| Crystal | Symmetry | System | Theory | Remark | Result |
|---|---|---|---|---|---|
| Pb2ZrTiO6 | Pmm2 | - | DFT-LDA | doubtful | hole mass (harmonic mean over directions) 0.516 m_e |
| SrAl2ZrO6 | Imm2 | - | RPBE | doubtful | hole mass (harmonic mean over directions) 1.311 m_e |
| Pb4SSe3 | Pmm2 | - | rev-vdW-DF2 | doubtful | hole mass (harmonic mean over directions) 0.124 m_e |
| Ga2Al2PAs3 | P-4m2 | under biaxial strain of +1% in the (001) plane | GGA-PBEsol | - | hole mass (harmonic mean over directions) 0.205 m_e; energy relative to the unstrained cell 1.569 meV/atom; mean in-plane stress, positive in tension 1.123 GPa |
| YGaAlN3 | P3m1 | on the lattice of InGaAlN3 | r²SCAN | - | hole mass (harmonic mean over directions) 0.965 m_e |
| GeSiO4 | P21/c | - | GGA-PBEsol | - | hole mass (harmonic mean over directions) 1.262 m_e |
| Sc5Al3N8 | P-6m2 | - | GGA-PBEsol | - | hole mass (harmonic mean over directions) 0.383 m_e |
| lithium metaarsenate (LiAsO3) | R-3c | under biaxial strain of +1% in the (0001) plane | GLLB-SC | doubtful | hole mass (harmonic mean over directions) 2.087 m_e |
| In5AlP6 | P-4m2 | - | SCAN | - | hole mass (harmonic mean over directions) 0.209 m_e |
| C-type lutetium pyrosilicate | - | +3% biaxial (001) strain at constant perpendicular cell length | GGA-PBE | doubtful | hole mass (harmonic mean over directions) 2.132 m_e; energy relative to the unstrained cell 22.22 meV/atom |
| AgSbBr4 | - | freestanding sheet | AM05 | doubtful | hole mass (harmonic mean over directions) 1.149 m_e |
| Sr2SnPbO6 | I4/m | - | r²SCAN | doubtful | hole mass (harmonic mean over directions) 2.453 m_e |